At the PBEsol ΔSCF on r2SCAN+rVV10 geometries level, a surface In atom (bonded to 3 P, and to F of the adsorbate; 0.4 Å below the adsorbate-free surface's top heavy atom; one of 2 alike) beside reacted SF6 (split into F3S (with no bond to the surface), 2 × F (on In) and F (on P)) on pristine InP(110) (adsorbed at an areal density of 0.68/nm²) (remark: its lab check passed, but had no case like this; its calibration, in a metal, may not carry over; other products may be lower) shows a binding energy E<sub>b</sub> of the indium 3d5/2 level with respect to the vacuum level of the surface without adsorbates (calibrated to one measured line) of 449.29 eV.